First-principles data

We ran rev-vdW-DF2 on the band of the symmetric C-H stretch of CH3 bonded to C (one mode per cell) at the reacting site after the step Hf-O-H* + ZnEt2 → Hf-O-ZnEt* + C2H6 (earlier: HfCl4 binds at O-H and loses Cl as HCl, then H2O replaces the grafted group's Cl with OH, releasing HCl (three times)) on OH-terminated α-cristobalite SiO2(101) with 4.9 single Si-OH groups per nm² (cell area 1.6 nm²) (remark: such values missed their lab check in r2SCAN+rVV10; the product may have lower forms) and found that its harmonic frequency is 2918 cm-1.

We ran DFT-r2SCAN on silicon at the aluminum position complexed with silicon at the aluminum position in theta-aluminium oxide [C2/m] (charge -2, Cs symmetry, local vibrational mode: the only one, mainly a stretch of O-Si) (remark: its lab check passed, but had no case like this; may lie within the host's longitudinal optical band) and found that its harmonic vibrational frequency is 1005 cm-1, its harmonic LVM frequency (²⁸Si → ³⁰Si at both defect Si atoms) is 1000 cm-1 and its harmonic frequency ω with an O atom 1.63 Å away from the defect's Si labeled as ¹⁸O instead of ¹⁶O is 980 cm-1.